Within HSE06, monoclinic B2BaMgO5 [C2, monoclinic] is found to have a volume per atom of 13.3 Å³/atom.
hexagonal CNbRuTi [P-6m2, hexagonal] was studied in r2SCAN, where its volume per atom equals 13.2 Å³/atom.